formula, case, theory, minimum Hirshfeld charge on a single CH3 group [e], maximum Hirshfeld group charge q_max(CH3) [e], min. signed Hirshfeld charge on one O atom [e], most positive stockholder (Hirshfeld) charge of any O atom [e], Hirshfeld partial charge on the CH2 unit [e], Hirshfeld atomic charge of the C with no bonds to H [e]
gaseous mmp, name: 1-methoxy-2-methyl-2-propoxyl radical, ωB97X-D3(BJ), 0.01, 0.11, -0.17, -0.15, 0.11, 0.04